First-principles data

Q: What does r²SCAN give for Au₇W (No. 225) (remark: doubtful: a missing or small moment may come from starting with too little spin, or none)?
A: The DOS near EF (about ±0.2 eV) is 1.086 states/eV per atom.

Task: estimate the optB88-vdW result for IrCd₂O₄ (No. 10) (lattice parameters set to Mn₂IrO₄ values).
Answer: DOS near EF (about ±0.2 eV) 0.606 states/eV per atom, degree of spin polarisation around EF -32.71 % and largest on-site spin moment 0.352 Bohr magnetons

Task: estimate the LDA result for Ni2Cu (Immm).
Answer: DOS near EF (about ±0.2 eV) 1.595 states/eV per atom, mean Fermi velocity ⟨vF⟩ 1.912 10⁵ m/s, degree of spin polarisation around EF -62.87 % and largest on-site spin moment 0.354 Bohr magnetons

Q: What does HISS give for Al₂Cr₃NbC₂ (No. 156) (under biaxial strain of -3% in the (0001) plane) (remark: doubtful: the average over energy may be far from the value at the Fermi level itself, and can even change the other way)?
A: The DOS near EF (about ±0.2 eV) is 0.254 states/eV per atom.

Task: estimate the PBEsol result for Co₂IrSc (No. 123).
Answer: DOS near EF (about ±0.2 eV) 1.390 states/eV per atom, mean Fermi velocity ⟨vF⟩ 2.716 10⁵ m/s, VRH shear modulus G 93.01 GPa, Young's modulus (Voigt–Reuss–Hill average) 243.8 GPa, elastic tensor component C11 289.4 GPa and elastic tensor component C12 191.0 GPa

Q: What does MVS give for Ga₅Ni₂Pt₂Ru (No. 99) (2 GPa)?
A: The DOS near EF (about ±0.2 eV) is 0.363 states/eV per atom.

Task: estimate the r²SCAN result for CeSF (P4/nmm).
Answer: DOS near EF (about ±0.2 eV) 1.564 states/eV per atom, degree of spin polarisation around EF 98.00 % and largest on-site spin moment 0.941 Bohr magnetons

Task: estimate the PBEsol result for SnGa₃Zn₄Sr₂ (No. 115) (under biaxial strain of +2.4% in the (110) plane).
Answer: DOS near EF (about ±0.2 eV) 0.351 states/eV per atom, ΔE vs. the undeformed cell 7.375 meV atom⁻¹ and average in-plane stress (tensile positive) 2.362 GPa